Simulation summary

compound; case; functional; remark; leading-edge position of the O K-edge XAS at σ_abs = 0.25 Mb [eV]; center of mass of the O K-edge XAS spectrum between 528 and 548 eV [eV]; energy of the 1st of 2 peaks in the oxygen K-edge X-ray absorption spectrum [eV]; O K-edge absorption peak energy (2nd of 2 peaks) [eV]
a-InGaZnO4 (cooling rate 270 K/ps); O atom (neighbours Ga at 1.78 Å (which has 4 O), Ga at 1.79 Å (5 O)), quenched sample #6, defects: none, rearranged to lower energy, broadening: 1 eV, energy calibration: measured ZnO peak; r2SCAN with half a core hole; "such values missed their lab check; a learned potential made the glass"; 532.10; 538.84; 535.5; 537.6